Computed values

Formula & Space group & System & Functional & Remark & Result \\
\hline
Rb2NaIrCl6 & P-3m1 & (11-20) surface, 14.0 Å film & PBEsol & - & calculated smallest direct gap 1.787 eV \\
HfNb2Sb & Cmcm & Sn substituting for Sb, 12.5% Sn & r2SCAN & - & lattice constant a 4.387 Å; lattice constant b 20.22 Å; lattice constant c 3.619 Å; mean distance from the doped site to its 9 nearest neighbours 2.928 Å; change in volume per atom 0.062 % \\
CsMgH$_3$ & No. 166 & Ca substitutional on Mg ($\mathrm{Ca_{Mg}}$) (site 1 of 2), 8.33% Ca & PBEsol & - & calculated widest gap near the Fermi level 2.462 eV; calculated gap between filled and empty levels 2.462 eV \\
CuIn$_2$PSe$_2$ & No. 119 & (100)-oriented surface, 10.3 Å film & HSE12 & - & ionization potential 5.06 eV \\
V$_9$W$_4$ & No. 166 & neutral W vacancy ($\mathrm{Vac_{W}}$) (16-fold site), 52-atom cell, V-rich & optPBE-vdW & doubtful: it includes the strain energy of another functional's geometry & formation energy 5.16 eV \\
TaV$_3$Te$_8$ & No. 187 & Se substitutional on Te ($\mathrm{Se_{Te}}$) (site 4 of 4), 1 in 24 & rVV10 & - & density of states within about 0.4 eV of the Fermi level 0.663 states/eV per atom; spin polarisation near the Fermi level -5.78 %; net spin moment of the cell 8.673 μB; largest spin moment on one atom 1.036 μB \\
LaYGa$_2$ & No. 123 & Sn substitutional on Ga ($\mathrm{Sn_{Ga}}$), 1 in 16 & PBEsol & - & density of states within about 0.4 eV of the Fermi level 0.543 states/eV per atom \\
Nb$_{12}$Ga$_6$B$_5$C & No. 162 & - & revTPSS & doubtful: it includes the strain energy of another functional's geometry & formation energy -0.57 eV per atom \\
Sr2CaAu2 & P4/mbm & - & PBEsol & - & volume 29.4 Å³ per atom \\
GeBi$_2$Te$_4$ & No. 166 & Ag substitutional on Ge ($\mathrm{Ag_{Ge}}$), 1 in 4 & rVV10 & - & substitution energy 0.45 eV \\
Sr$_2$CdO$_3$ & No. 164 & (11-20)-oriented surface, 10.6 Å film & HSE06 & - & surface energy 1.08 J/m² \\
Mn$_3$Fe$_8$Si$_5$ & No. 221 & Ge substitutional on Si ($\mathrm{Ge_{Si}}$) (site 3 of 3), 10% Ge & PBEsol & - & density of states within about 0.4 eV of the Fermi level 0.677 states/eV per atom; spin polarisation near the Fermi level 79.16 %; net spin moment of the cell 18 μB; largest spin moment on one atom 2.522 μB \\
Ti3Te & Pm-3m & - & WC & - & density of states within about 0.2 eV of the Fermi level 1.346 states/eV per atom \\
HfZrB$_4$ & No. 191 & (11-20)-oriented surface, 6.3 Å film & BEEF-vdW & doubtful: it includes the strain energy of another functional's geometry & surface energy 3.66 J/m² \\
In$_5$P$_2$AsSb$_2$ & No. 44 & - & r2SCAN & - & volume 29.8 Å³ per atom \\
La$_3$NiSn & No. 194 & (10-10)-oriented surface, 19.2 Å film & r²SCAN+rVV10 & - & work function 3.11 eV \\